First-principles data

Q: What does r²SCAN+rVV10 give for GeCl4 adsorbed on a-HfO2 (6.7 OH/nm²) (simulation cell cross-section 1.19 nm²) (remark: not checked against measurements; one patch of a glass that a learned potential made)?
A: The adsorption energy for molecular (undissociated) adsorption, negative if favourable is -1.37 eV.